Computed values

Formula & System & Functional & Remark & IR band intensity per simulation cell (sum over both field directions parallel to the surface) [km/mol] \\
\hline
α-cristobalite SiO2(101) surface with 4.9 single silanol groups per nm² & band of the bend of OH bonded to Hf and Si (one mode per cell) at the reacting site before the step O-HfCl3* + tBuOH → O-HfCl2(OtBu)* + HCl (earlier: HfCl4 binds at O-H and loses Cl as HCl), cell area 1.6 nm² & PBEsol & not checked against measurements; rough, from few k-points & 89 \\